First-principles data

GGA-PBE run on (110)-oriented cubic LaH3 surface (Fm-3m, cubic), t_film = 11.7 Å finished: electron affinity χ = 2.1 eV
r2SCAN+D3(BJ) run on alpha-cristobalite-like CO2 (P41212), (001) surface, 16.9 Å film finished: electron affinity χ = 3.1 eV
HSE06@PBE run on (0001)-oriented beta-Ge3N4 surface (P6_3/m, hexagonal), t_film = 7.8 Å finished: electron affinity χ = 4.9 eV
GGA-PBEsol run on (11-20)-oriented trigonal PtCs2C2 surface (P-3m1, trigonal), t_film = 8.6 Å finished: electron affinity χ = 1.2 eV
SCAN run on SnSi3 (P2/m), (100) surface, 22.8 Å film, hydrogen-capped finished: electron affinity χ = 3.9 eV
r2SCAN+D3(BJ) run on WSeS (C2/m), sheet, 3 layers finished: electron affinity χ = 3.9 eV
PBE+D3(BJ) run on Ga2TeSe (R3m), sheet, 2 layers (remark: doubtful) finished: electron affinity χ = 3.9 eV
HSE03 run on (11-20)-oriented trigonal C2Si surface (P3m1, trigonal), t_film = 8.8 Å (remark: doubtful: the step to a band edge, which was taken from another method's bands, may not hold here) finished: electron affinity χ = 4.8 eV
PW91 run on monoclinic SnHf2S6 (C2/m, monoclinic), two-dimensional structure, 2-layer-thick film finished: electron affinity χ = 5.7 eV
GGA-PBEsol run on monoclinic ZrO2 (P21/c), (100) surface, 15.2 Å film finished: electron affinity χ = 3.9 eV; vs measured: ZrO2 (phase not stated): electron affinity = 2.4 eV
PBE0@PBE run on (111)-oriented SnCs2I6 double perovskite surface, t_film = 13.9 Å finished: electron affinity χ = 4.9 eV
GGA-PBEsol run on (010)-oriented monoclinic ordered In0.2Ga0.8P0.2Sb0.8 surface (Cm, monoclinic), t_film = 6.4 Å finished: electron affinity χ = 4.7 eV